{"compound": "reduced-density amorphous InGaZnO4 (ρ = 5.24 g cm⁻³)", "system": "O atom (bonded to 1 In, 1 Ga and 1 Zn; 3.36 Å from the defect) at interstitial H (charge -1; as a hydroxyl; nearest metals Zn at 2.7 Å, In at 2.8 Å, Ga at 2.8 Å, In at 3.0 Å and Zn at 3.1 Å)", "method": "r2SCAN meta-GGA", "remark": "such values missed their lab check; a learned potential made the glass; metals trap two of the electrons, and in HSE06 such forms are almost never as stable as charge +1; includes a lasting rearrangement of the glass", "¹⁷O quadrupole coupling C_Q (eQV_zz/h) [MHz]": 5.55, "η_Q": 0.33}
{"compound": "indium gallium oxide (amorphous, 1 In per 1 Ga)", "system": "O atom (bonded to 3 In and 1 Ga; to 2 In and 2 Ga without the defect; 2.51 Å from the defect) at interstitial H (charge -1; as H on metal; nearest metals Ga at 1.7 Å, Ga at 2.2 Å, In at 2.3 Å, In at 2.9 Å and Ga at 3.1 Å)", "method": "HSE06 on r2SCAN geometries", "remark": "such values missed their lab check; a learned potential made the glass; usually not the lowest form at this charge; includes a lasting rearrangement of the glass", "¹⁷O quadrupole coupling C_Q (eQV_zz/h) [MHz]": 2.56}
{"compound": "amorphous In-Ga-Zn oxide (In:Ga:Zn = 2:1:1)", "system": "O atom (bonded to 2 In, 1 Ga and 1 Zn; 3.96 Å from the defect) at interstitial H (charge -1; as H on metal; nearest metals Zn at 1.7 Å, Zn at 1.8 Å, In at 2.1 Å, In at 3.1 Å and In at 3.3 Å)", "method": "HSE06 on r2SCAN geometries", "remark": "such values missed their lab check; a learned potential made the glass; usually not the lowest form at this charge", "¹⁷O quadrupole coupling C_Q (eQV_zz/h) [MHz]": 3.92}
{"compound": "amorphous In-Zn oxide (In:Zn = 1:3)", "system": "O atom (bonded to 1 In and 3 Zn; 3.40 Å from the defect) at an O vacancy holding one H (charge +1; as H on metal; the missing O was bonded to 2 In and 1 Zn; nearest metals Zn at 1.8 Å, In at 2.1 Å, Zn at 2.7 Å, In at 2.7 Å and Zn at 2.9 Å)", "method": "HSE06 on r2SCAN geometries", "remark": "such values missed their lab check; a learned potential made the glass; includes a lasting rearrangement of the glass", "¹⁷O quadrupole coupling C_Q (eQV_zz/h) [MHz]": 3.30}
{"compound": "indium zinc oxide (amorphous, 1 In per 1 Zn)", "system": "O atom (of a hydroxyl; neighbours Zn at 2.06 Å (which has 4 O), In at 2.30 Å (6 O), In at 2.37 Å (6 O); H at 0.970 Å; 0.97 Å from the defect) at interstitial H (charge -1; as a hydroxyl; nearest metals Zn at 2.7 Å, In at 2.7 Å, In at 2.8 Å, Zn at 2.8 Å and In at 3.0 Å)", "method": "HSE06 on r2SCAN geometries", "remark": "such values missed their lab check; a learned potential made the glass; it may ionize in a larger cell; metals trap two of the electrons, and in HSE06 such forms are almost never as stable as charge +1; includes a lasting rearrangement of the glass", "¹⁷O quadrupole coupling C_Q (eQV_zz/h) [MHz]": -6.60, "η_Q": 0.17}